low-density amorphous structure of InGaZnO₄ at 4.75 grams per cubic centimetre, O atom (bonded to 2 In and 1 Zn; 3.49 Å from the defect) at an O vacancy holding two H (charge +2; as one H on metal and a hydroxyl; the missing O was bonded to 2 In and 1 Ga; nearest metals Ga at 1.7 Å, In at 2.0 Å, In at 2.3 Å, In at 3.6 Å and Zn at 4.6 Å) by DFT (r2SCAN) (remark: not checked against measurements; a learned potential made the glass; without the cell's charged background, about 0.2 eV higher per unit of positive charge; with the core hole its sign may differ) -> initial-state O 1s core-level binding energy shift relative to the O average in the defect-free film -0.17 eV, O 1s BE shift (initial state only, same atom, defective minus pristine) 0.20 eV